DFT results

Si(001)-(2×1):H surface with SB steps of the rebonded type, bare only at the reaction site, reaction H2S(g) → SH* + H* (dissociative adsorption) at two neighbouring rebonded atoms at a step's foot (bare Si and bare Si), 4.73 nm² cell by r2SCAN+rVV10 (remark: the saddle may be that of another motion) -> S-Si distance at the transition state (a bond that the reaction forms) 2.41 Å, H-Si distance at the transition state (a bond that the reaction forms) 3.45 Å, S-H distance at the transition state (a bond that the reaction breaks) 1.35 Å, lower bound on the transition state's imaginary frequency 184 cm-1